Calculated properties

crystal & symmetry & functional & net spin moment [μB/atom] \\
\hline
CuIn$_{3}$P$_{2}$Te$_{2}$ & P$\bar{4}$m2, no. 115 & r²SCAN+rVV10 & 0.00 \\
Co-Ga-Al compound Co$_{2}$GaAl & Fm$\bar{3}$m, no. 225 & r²SCAN & 0.00 \\
Ge2As2Te5 & P-3m1 & optB86b-vdW & 0.00 \\
tetragonal trinickel phosphide & - & r²SCAN & 0.00 \\
Ca2TiTaO6 & P21/m & r²SCAN & 0.00 \\
titanium niobium carbide (TiNb$_{2}$C$_{2}$) & R$\bar{3}$m, no. 166 & r²SCAN & 0.00 \\
scandium gallium oxide (Sc$_{3}$Ga$_{5}$O$_{12}$) & Ia$\bar{3}$d, no. 230 & r²SCAN & 0.00 \\
potassium iron titanium oxide (KFeTi$_{3}$O$_{8}$) & Cm, no. 8 & r²SCAN+U & 0.00 \\